Calculated properties

Task: estimate the TM result for Ga substituting for Si in TiPdSi in Pnma (1 in 16) (remark: doubtful: it includes the strain energy of another functional's geometry).
Answer: substitutional energy 0.9 eV

Q: What does HSE06 give for the point defect Mg_In in Al5InAs6 in C2 (1 of 4 replaced) (remark: doubtful: it includes the strain energy of another functional's geometry)?
A: The substitutional energy is 0.7 eV.